With TASK on r2SCAN geometries, we obtain for SnO2 (P42/mnm) at a substitutional As doping level of 5.7×10²⁰/cm³ (2.08% of Sn positions) (neutral dopants arranged periodically, fixed undoped r2SCAN cell, without spin-orbit interaction) (remark: not checked against measurements) a band velocity relative to the undoped band's (corrected for the array's band folding, at the Fermi surface) of 0.93, a spectral weight kept by the unfolded band (at the Fermi surface) of 75 %, a share of the band on As (at the Fermi surface) of 10 % and a share of the band on the replaced atom before doping (at the Fermi surface) of 1.2 %. Calculations on β-Ga2O3 (C2/m) with S on 1.11% of the O sites (6.3×10²⁰ cm⁻³) (periodic array of neutral dopants, site beside 3 Ga (1 of them tetrahedral), at the undoped r2SCAN lattice, no spin-orbit coupling) with TASK on r2SCAN geometries (remark: not checked against measurements) yield a band velocity relative to the undoped band's (corrected for the array's band folding, conduction band, at the level that one electron per dopant would reach) of 1, a spectral weight kept by the unfolded band (conduction band, at the level that one electron per dopant would reach) of 98 %, a share of the band on S (conduction band, at the level that one electron per dopant would reach) of 0.7 % and a share of the band on the replaced atom before doping (conduction band, at the level that one electron per dopant would reach) of 0.5 %. With r2SCAN meta-GGA, we obtain for Ti-doped β-Ga2O3 (C2/m, 1.67% of Ga sites substituted, 6.3×10²⁰ cm⁻³) (neutral dopant in a periodic supercell, site coordinated by 6 O, undoped r2SCAN lattice parameters, without SOC) (remark: not checked against measurements; dopant states pin the Fermi level, so the carrier count is an estimate) a band velocity relative to the undoped band's (corrected for the array's band folding, conduction band, at the level that 0.5 electrons per dopant would reach) of 0.98, a spectral weight kept by the unfolded band (conduction band, at the level that 0.5 electrons per dopant would reach) of 98 %, a share of the band on Ti (conduction band, at the level that 0.5 electrons per dopant would reach) of 0.9 % and a share of the band on the replaced atom before doping (conduction band, at the level that 0.5 electrons per dopant would reach) of 0.9 %. With r2SCAN meta-GGA, we obtain for α-Ga2O3 (R-3c) doped with Si on 1.56% of the Ga sites (6.5×10²⁰ cm⁻³) (neutral dopants arranged periodically, fixed undoped r2SCAN cell, without spin-orbit interaction) (remark: not checked against measurements) a band velocity relative to the undoped band's (corrected for the array's band folding, at the Fermi surface) of 1, a spectral weight kept by the unfolded band (at the Fermi surface) of 99 %, a share of the band on Si (at the Fermi surface) of 0.4 % and a share of the band on the replaced atom before doping (at the Fermi surface) of 0.8 %.